Calculated properties

RbCr2F7 [P4/mmm]; r2SCAN+U; average volume per atom: 14.9 Å3/atom
tetragonal CoYSi [P4/nmm, No. 129], no spin; r2SCAN; bulk modulus B0: 85 GPa